Computed values

At the DFT-PBEsol level, CoPt3Cu3 [Imm2, no. 44] shows a net magnetic moment μ of 0.3 μ_B/atom.

At the r2SCAN+rVV10 level, EuFe2PAs [I4mm, no. 107] shows a net magnetic moment μ of 2.1 μ_B/atom.

At the DFT (LDA) level, SrEuCuO4 [I4mm] shows a net magnetic moment μ of 0.9 μ_B/atom.

According to DFT-PBEsol, HfMn [P-6m2, no. 187] (remark: not the ground state) has a net magnetic moment μ of 1.5 μ_B/atom.

According to rSCAN, a sheet of CrFeBr6 (+0.8% biaxial strain in its plane) (remark: not the ground state) has a net magnetic moment μ of 1.0 μ_B/atom.

According to SCAN, Co2AgCu [P2/m, no. 10] ((001) biaxial strain, ε = +2.25%) has a net magnetic moment μ of 0.9 μ_B/atom.

According to DFT-PBEsol, Ag2CoSn [Pm, no. 6] (↑↓↑↓ spin stacking of (010) planes) has a net magnetic moment μ of 0.0 μ_B/atom.

According to PBE+U, BaNi3Mn4O12 [R-3, no. 148] has a net magnetic moment μ of 0.9 μ_B/atom.

At the DFT (r2SCAN) level, Cr3Co9O16 [C222, no. 21] shows a net magnetic moment μ of 0.5 μ_B/atom.

At the LAK level, manganese mononitride [I-4m2, no. 119] shows a net magnetic moment μ of 0.0 μ_B/atom.

According to DFT (r2SCAN), europium dihydride [Pnma, no. 62] has a net magnetic moment μ of 2.3 μ_B/atom.

According to PBE+U, Na2CoGeO4 [Pmn21, no. 31] has a net magnetic moment μ of 0.4 μ_B/atom.